A surface O atom (bonded to 3 Ga; 1.6 Å below the surface's top heavy atom; one of 4 alike) of fluorinated β-Ga2O3(010), with 2.9 terminal F and 8.7 bridging F per nm² was studied in r2SCAN on r2SCAN+rVV10 geometries (remark: the surface is metastable, as it has a lower form), where its Bader charge on O in the ground state equals -1.27 e and its O Bader charge (core-hole state, incl. hole charge) equals -0.77 e. Within r2SCAN on r2SCAN+rVV10 geometries, an O atom (in CF2O; bonded to C, and to Si of the surface) of reacted COF2 (turned into CHF2O2 (with OH from the slab, on Si)) on low-cristobalite SiO2 (101) facet terminated by single silanols at 4.9/nm² (coverage = 0.61/nm2) (remark: other products may be lower) is found to have a Bader charge on O in the ground state of -1.43 e, an O Bader charge (core-hole state, incl. hole charge) of -0.79 e and a screening electrons gained by the adsorbate with the core hole (Bader count, which overstates charge transfer) of 0.27. Within r2SCAN on r2SCAN+rVV10 geometries, an O atom (bonded to C, and to Si and Ti of the surface) of intact adsorbed EtCOOH on clean (001)-oriented C54 TiSi2 surface (coverage = 0.64/nm2) (remark: the thin slab distorts; the surface is metastable, as it has a lower form; a bond of the surface opens) is found to have a Bader charge on O in the ground state of -1.37 e, an O Bader charge (core-hole state, incl. hole charge) of -0.84 e and a screening electrons gained by the adsorbate with the core hole (Bader count, which overstates charge transfer) of 0.43. An O atom (in Cl2HMoO; bonded to Mo) of reacted MoO2Cl2 (split into Cl2HMoO (with H from the slab, on Ge) and O (on Si)) on H-terminated Si0.5Ge0.5(100)-(2×1) (one H per dimer atom) (coverage = 0.82/nm2) was studied in r2SCAN on r2SCAN+rVV10 geometries (remark: one random arrangement of the alloy; other products may be lower; less sure, as electrons probably drifted into a level that the hole pulls down), where its O Bader charge (core-hole state, incl. hole charge) equals -0.51 e and its screening electrons gained by the adsorbate with the core hole (Bader count, which overstates charge transfer) equals 0.59. A surface O atom (bonded to La, and to Mo of the adsorbate; 1.8 Å above the adsorbate-free surface's top heavy atom) beside the adsorbed product of the step MoO2Cl2 → MoO2Cl* + Cl* on bare h-La2O3(0001) (coverage = 0.83/nm2) was studied in r2SCAN on r2SCAN+rVV10 geometries (remark: the product may have lower forms), where its Bader charge on O in the ground state equals -0.99 e. Al on Zr's site next to a vacancy of O in monoclinic ZrO2 in P21/c (charge -1, on the O site with 4 Zr at 2.15 to 2.27 Å) was studied in r2SCAN meta-GGA (remark: the vacancy's electrons may be shared out unevenly), where its partial charge q from Bader analysis of one O atom 3.0 Å away from the defect center, the higher in signed value of 2 types there equals -1.31 e, its Bader charge of one Zr atom 3.0 Å from the defect center equals 2.32 e, its Bader charge of one O atom 3.1 Å from the defect center equals -1.31 e, its Bader charge of one O atom 3.3 Å from the defect center equals -1.31 e, its Bader charge of one Zr atom 3.3 Å from the defect center equals 2.65 e and its Bader charge of one O atom 3.4 Å from the defect center equals -1.37 e. A vacancy of Hf next to a vacancy of O in monoclinic HfO2 in P21/c (charge -2, on the O site with 3 Hf at 2.04 to 2.14 Å) was studied in r2SCAN meta-GGA, where its partial charge q from Bader analysis of one O atom 3.1 Å away from the defect center, the lower in signed value of 2 types there equals -1.39 e, its average Bader charge of 2 O atoms 3.1 Å from the defect center (higher-valued of 2 types at that distance) equals -1.31 e, its Bader charge of one Hf atom 3.1 Å from the defect center equals 2.60 e, its partial charge q from Bader analysis of one O atom 3.3 Å away from the defect center, the lower in signed value of 2 types there equals -1.36 e, its average Bader charge of 2 O atoms 3.3 Å from the defect center (higher-valued of 2 types at that distance) equals -1.29 e and its Hf Bader charge averaged over 2 atoms located 3.7 Å from the center of the defect equals 2.62 e. Within r2SCAN meta-GGA, N on O's site next to interstitial H in alpha-Al2O3 in R-3c (charge 0) is found to have an O Bader charge averaged over 2 atoms located 2.6 Å from the center of the defect of -1.67 e, an O Bader charge averaged over 2 atoms located 2.9 Å from the center of the defect of -1.68 e, an Al Bader charge averaged over 2 atoms located 2.9 Å from the center of the defect of 2.51 e and a Bader charge of one O atom 3.8 Å from the defect center of -1.67 e. Within r2SCAN on r2SCAN+rVV10 geometries, an O atom (in C6H15O3Si; bonded to C and Si, and to Zn of the surface) of reacted Si(OEt)4 (split into C6H15O3Si (on O and Zn) and C2H5O (on Zn)) on clean amorphous InGaZnO4 (coverage = 0.86/nm2) (remark: one small patch, and a learned potential made the glass; other products may be lower) is found to have a Bader charge on O in the ground state of -1.38 e, an O Bader charge (core-hole state, incl. hole charge) of -0.81 e and a screening electrons gained by the adsorbate with the core hole (Bader count, which overstates charge transfer) of 0.16. Within r2SCAN on r2SCAN+rVV10 geometries, an O atom (bonded to C, and to Si of the surface) of intact adsorbed hexafluoroacetylacetone (enol) on bare Si(100), with buckled dimers (p(2×2)) (coverage 0.85 per nm²) is found to have a Bader charge on O in the ground state of -1.38 e, an O Bader charge (core-hole state, incl. hole charge) of -0.82 e and a screening electrons gained by the adsorbate with the core hole (Bader count, which overstates charge transfer) of 0.21. Within r2SCAN on r2SCAN+rVV10 geometries, a surface O atom (bonded to 3 Mo, and to Al of the adsorbate; 0.2 Å above the adsorbate-free surface's top heavy atom; one of 2 alike) beside reacted AlCl3 (split into AlCl2 (on O) and Cl (on Mo)) on Mo(110), with half a layer of O in threefold hollows (2×1) (coverage 0.89 per nm²) (remark: other products may be lower) is found to have a Bader charge on O in the ground state of -1.35 e, an O Bader charge (core-hole state, incl. hole charge) of -0.87 e and an initial-state O 1s CLS range over like atoms (max − min) of 0.11 eV. Within r2SCAN on r2SCAN+rVV10 geometries, a surface O atom (bonded to H and 3 Zn; level with the adsorbate-free surface's top heavy atom) beside the adsorbed product of the step OH* + EtSH → SEt* + H2O on hydroxylated wurtzite ZnO(0001) with a bridging OH density of 5.6 × 10¹⁴ cm⁻² (coverage = 0.92/nm2) (remark: the slab has an unscreened polarization field; the product may have lower forms) is found to have a Bader charge on O in the ground state of -1.31 e and an O Bader charge (core-hole state, incl. hole charge) of -0.84 e. Within r2SCAN meta-GGA, an O atom (bonded to 1 Ti at 1.91 Å and 2 Zr at 2.07 to 2.14 Å; bonded to the added Ti; 4.3 Å into the monoclinic ZrO2(010) from the electrode's outer plane) at Ti on Zr's site (3.0 Å into the monoclinic ZrO2(010) from the electrode's outer plane) in a stack of monoclinic ZrO2(010) slab contacted on both sides by TiN(001), with a surplus of 5.5 O atoms nm⁻² (remark: one small model of the interface) is found to have a Bader charge on O in the ground state of -1.25 e and an electron gain on the core-hole atom in bands within about 1 eV of the Fermi level of 0.00. O trapped at a vacancy of Ta in Ta2N in P-31m (O next to 5 Ta and 2 N) was studied in r2SCAN meta-GGA, where its QTAIM atomic charge q(O) equals -1.33 e and its QTAIM atomic basin volume of O equals 9.8 Å^3. An O atom (bonded to H and O) of intact adsorbed H2O2 on bare Cu(111) (coverage 1.14 per nm²) was studied in r2SCAN on r2SCAN+rVV10 geometries (remark: at best metastable, as a reacted form is lower), where its Bader charge on O in the ground state equals -0.59 e, its O Bader charge (core-hole state, incl. hole charge) equals -0.51 e and its screening electrons gained by the adsorbate with the core hole (Bader count, which overstates charge transfer) equals 0.83. Interstitial oxygen diffusion in tetragonal TiAlN2 in I41/amd (at rest O takes a site of N and pushes that atom out, at the highest saddle for diffusion within the (001) plane, O next to 1 Al and 2 Ti and 2 N, host N displaced off the lattice sites) was studied in r2SCAN meta-GGA, where its QTAIM atomic charge q(O) equals -1.31 e and its QTAIM atomic basin volume of O equals 8.6 Å^3. Within r2SCAN meta-GGA, O_Te at the (111) intrinsic stacking fault in cubic ZnTe in F-43m (charge state 0) is found to have a Q_Bader(O), site nearest the fault plane of -1.25 e, a shortest interatomic distance from O at the site adjacent to the fault plane (closest site) of 1.946 Å, a net atomic charge of O from Bader analysis, far from the fault of -1.25 e, a shortest bond length of O in the bulk-like region away from the fault of 1.948 Å and a V_rel (far from the fault) of -27.2 Å^3. Within r2SCAN meta-GGA, an O atom (bonded to 2 Zr at 2.02 to 2.04 Å and 1 W at 2.17 Å; 2.7 Å from the defect's centre; 2.1 Å into the orthorhombic Hf0.5Zr0.5O2 from the electrode's outer plane that the polarization points towards) at Cl on O's site (1.5 Å into the orthorhombic Hf0.5Zr0.5O2 from the electrode's outer plane that the polarization points towards) in a stack of o-phase Hf0.5Zr0.5O2 with W(001) top and bottom electrodes and 6.0 added O per nm² (remark: one small model of the interface; the stack has a lower, rebuilt form; includes a wider rearrangement of the stack) is found to have a Bader charge on O in the ground state of -1.29 e and an electron gain on the core-hole atom in bands within about 1 eV of the Fermi level of -0.01. Mg(Ge) in hexagonal GeO2 (charge state -2) was studied in r2SCAN meta-GGA, where its O Bader charge averaged over 4 atoms located 1.9 Å from the center of the defect equals -1.31 e, its Ge Bader charge averaged over 2 atoms located 3.1 Å from the center of the defect equals 2.46 e, its Ge Bader charge averaged over 2 atoms located 3.2 Å from the center of the defect equals 2.46 e, its Bader charge of one O atom 3.3 Å from the defect center equals -1.26 e, its O Bader charge averaged over 3 atoms located 3.4 Å from the center of the defect equals -1.26 e and its O Bader charge averaged over 2 atoms located 3.7 Å from the center of the defect equals -1.26 e. O at a vacancy trap on the Sc sublattice of cubic Al3Sc in Pm-3m (O coordinated by 3 Al) was studied in r2SCAN meta-GGA, where its QTAIM atomic charge q(O) equals -1.79 e and its QTAIM atomic basin volume of O equals 14.3 Å^3. Nb(In) in bixbyite In2O3 in Ia-3 (charge +2, on the In site with 6 O at 2.13 to 2.23 Å, atom: O with 1 Nb at 1.96 Å and 3 In at 2.27 to 2.37 Å, 2.0 Å from the defect) was studied in r2SCAN meta-GGA, where its ground-state Bader charge of O equals -1.24 e and its shift in the QTAIM atomic charge of O from its value in the defect-free crystal equals 0.05 e. An O atom (bonded to 1 Si at 1.62 Å and 1 Ti at 1.84 Å with an angle of 133°; 2.0 Å into the amorphous SiO2 from the electrode's outer plane) in a stack of pair of (001) TiN electrodes separated by amorphous HfO2 and amorphous SiO2 (stack enriched in O by 1.7 atoms/nm²) was studied in r2SCAN meta-GGA (remark: one small model of the interface), where its Bader charge on O in the ground state equals -1.43 e and its electron gain on the core-hole atom in bands within about 1 eV of the Fermi level equals 0.00. An O atom (in C5MoO5; bonded to C; O-C 1.15 Å; one of 2 alike) of reacted Mo(CO)6 (split into C5MoO5 (on Ir and O) and CO (on Ir)) on Ir(111), with a quarter layer of O in fcc hollows (2×2) (coverage 0.98 per nm²) was studied in r2SCAN on r2SCAN+rVV10 geometries (remark: other products may be lower), where its Bader charge on O in the ground state equals -1.11 e, its O Bader charge (core-hole state, incl. hole charge) equals -0.72 e and its screening electrons gained by the adsorbate with the core hole (Bader count, which overstates charge transfer) equals 0.89. An O atom (bonded to C and Si) of intact adsorbed Si(OEt)4 on bare RuAl (110) substrate (coverage = 1.00/nm2) was studied in r2SCAN on r2SCAN+rVV10 geometries (remark: at best metastable, as a reacted form is lower), where its Bader charge on O in the ground state equals -1.38 e, its O Bader charge (core-hole state, incl. hole charge) equals -0.80 e and its screening electrons gained by the adsorbate with the core hole (Bader count, which overstates charge transfer) equals 0.65.